First-principles data

Q: What does HISS give for boron at an interstitial site (B(i)) in monoclinic hafnium(IV) oxide [P21/c] (N↑ − N↓ equivalent to 1 μB at q = -2 and 0 μB at q = -3, higher-lying local minimum at q = -2) (remark: one charge is never the lowest (negative U); the host also self-traps holes; such values missed their lab check)?
A: The vertical transition energy for radiative hole capture, initial charge state -3 is 4.24 eV and the optical ionization energy (vertical) for hole detrapping from charge -2 is 6.17 eV.